Calculated properties

## HgAg2SiSe2S2 [#42], electrons in the conduction band
HSE06 + SOC results
Seebeck coefficient at 600 K (doping 1e+18 per cm³): -361 μV/K
Seebeck coefficient at 600 K (doping 1e+19 per cm³): -176 μV/K
Seebeck coefficient at 600 K (doping 1e+20 per cm³): -62 μV/K

## zinc trifluoromethanesulfonate (ZnC2S2O6F6) [#148]
r2SCAN+rVV10 results
isochoric specific heat at 298 K: 0.740 J/(g K)